Compound & Symmetry & Method & Result \\
\hline
SrLaNS & R3m & DFT (PBEsol) & CBM effective mass 0.57 m0 \\
HfTi2Li3 & P4/mmm & r2SCAN meta-GGA & electronic density of states near the Fermi level (within about 0.2 eV) 0.590 states/eV per atom; near-E_F spin polarization -4.79 %; largest atomic spin magnetic moment 1.045 μ_B \\
CaHP & Pnma & r²SCAN+D4 & mean atomic volume 17.6 Å³/atom \\
Zr5TaSi4 & P4/m & HSE06 hybrid DFT & calculated band gap E_g 0.00 eV \\